First-principles data

According to r²SCAN, MnFeN2 (space group R3m, rhombohedral) has an unscreened plasma energy of the conduction electrons of 2.75 eV, a lowest plasmon energy of 20.34 eV, a total solar absorptance of an opaque surface of 51 %, a T_lum (film thickness 10 nm) of 32 % and a mean ε2 over 800–2500 nm (interband only, no Drude term) of 26.

At the r²SCAN level, MgHfRhIr (space group F-43m, cubic) shows an unscreened plasma energy of the conduction electrons of 2.57 eV, a lowest plasmon energy of 16.29 eV, a plasmonic figure of merit −ε′/ε″ at 633 nm of 0.57, a total solar absorptance of an opaque surface of 40 %, a T_lum (film thickness 10 nm) of 36 % and a mean ε2 over 800–2500 nm (interband only, no Drude term) of 58.

At the r²SCAN level, Ca3PdAl3 (space group C2/m) shows an unscreened plasma energy of the conduction electrons of 3.63 eV, a minimum Drude plasma frequency over polarization directions of 2.22 eV, a lowest plasmon energy of 11.61 eV, a plasmonic figure of merit −ε′/ε″ at 633 nm of 0.80, a total solar absorptance of an opaque surface of 33 % and a T_lum (film thickness 10 nm) of 37 %.

At the r2SCAN+rVV10 level, uranium monobismuthide (UBi) (space group R-3m, rhombohedral) shows an unscreened plasma energy of the conduction electrons of 1.97 eV, a minimum Drude plasma frequency over polarization directions of 1.77 eV, a lowest plasmon energy of 10.58 eV, a total solar absorptance of an opaque surface of 60 %, a T_lum (film thickness 10 nm) of 37 % and a width of the photon-energy range with hyperbolic dispersion of 0.00 eV.

According to r²SCAN, Sr2Pd2GaAl (space group Ibam, orthorhombic) has an unscreened plasma energy of the conduction electrons of 4.75 eV, a minimum Drude plasma frequency over polarization directions of 2.28 eV, a lowest plasmon energy of 11.34 eV, a plasmonic figure of merit −ε′/ε″ at 633 nm of 0.43, a total solar absorptance of an opaque surface of 33 % and a T_lum (film thickness 10 nm) of 34 %.

According to r²SCAN, Ba3Pd2Au2Ge4 (space group Immm, orthorhombic) has an unscreened plasma energy of the conduction electrons of 2.90 eV, a minimum Drude plasma frequency over polarization directions of 2.11 eV, a lowest plasmon energy of 11.50 eV, a plasmonic figure of merit −ε′/ε″ at 633 nm of 0.46, a total solar absorptance of an opaque surface of 50 % and a T_lum (film thickness 10 nm) of 47 %.

At the r²SCAN level, Li2CaMg10 (space group Fmmm, orthorhombic) shows an unscreened plasma energy of the conduction electrons of 5.06 eV, a minimum Drude plasma frequency over polarization directions of 4.77 eV, a lowest plasmon energy of 10.28 eV, a plasmonic figure of merit −ε′/ε″ at 633 nm of 1.7, a total solar absorptance of an opaque surface of 17 % and a T_lum (film thickness 10 nm) of 29 %.

At the r²SCAN level, Sc2NbRu3 (space group Cmmm, orthorhombic) shows an unscreened plasma energy of the conduction electrons of 5.09 eV, a minimum Drude plasma frequency over polarization directions of 4.70 eV, a lowest plasmon energy of 11.34 eV, a total solar absorptance of an opaque surface of 45 %, a T_lum (film thickness 10 nm) of 17 % and a width of the photon-energy range with hyperbolic dispersion of 0.00 eV.

According to r²SCAN, NbRh6Zn5 (space group Cmmm, orthorhombic) has an unscreened plasma energy of the conduction electrons of 4.09 eV, a minimum Drude plasma frequency over polarization directions of 3.60 eV, a lowest plasmon energy of 14.08 eV, a total solar absorptance of an opaque surface of 43 %, a T_lum (film thickness 10 nm) of 19 % and a width of the photon-energy range with hyperbolic dispersion of 0.00 eV.

According to r2SCAN+rVV10, La8P3Te4Se (space group R-3m, rhombohedral) has an unscreened plasma energy of the conduction electrons of 2.78 eV, a minimum Drude plasma frequency over polarization directions of 2.12 eV, a lowest plasmon energy of 1.59 eV, a photon-energy span of the clear window above the plasmon of 0.00 eV, a total solar absorptance of an opaque surface of 62 % and a T_lum (film thickness 10 nm) of 69 %.

According to r²SCAN, AgAuZn6 (space group R-3, rhombohedral) has an unscreened plasma energy of the conduction electrons of 7.25 eV, a lowest plasmon energy of 11.44 eV, a plasmonic figure of merit −ε′/ε″ at 633 nm of 0.38, a total solar absorptance of an opaque surface of 27 %, a T_lum (film thickness 10 nm) of 14 % and a width of the photon-energy range with hyperbolic dispersion of 0.00 eV.

According to r²SCAN, Y2RuIrGa (space group Imm2, orthorhombic) has an unscreened plasma energy of the conduction electrons of 3.66 eV, a minimum Drude plasma frequency over polarization directions of 2.95 eV, a lowest plasmon energy of 12.78 eV, a total solar absorptance of an opaque surface of 45 %, a T_lum (film thickness 10 nm) of 31 % and a width of the photon-energy range with hyperbolic dispersion of 0.00 eV.